DFT results

hexagonal CuS | OFR2 | power reflection coefficient at 589 nm 20.67 % | refractive index at a wavelength of 589 nm 2.538 | extinction coefficient at 589 nm 0.529 | refractive index at a wavelength of 193 nm 2.102 | extinction coefficient at 193 nm 1.475